First-principles data

[r2SCAN] Ru_Si substitutional defect at the coincidence-site interface of tetragonal-phase WSi₂(110) and Ti-terminated TiN(111), lowest-energy site, one solute atom per 0.71 nm², 4:9 surface unit cell match, twist angle 0.2°, TiN strain 1.2% and 0.4% (remark: an idealized interface, with no sites tried inside the TiN): Voronoi cell volume of the Ru solute = 14.5 Å3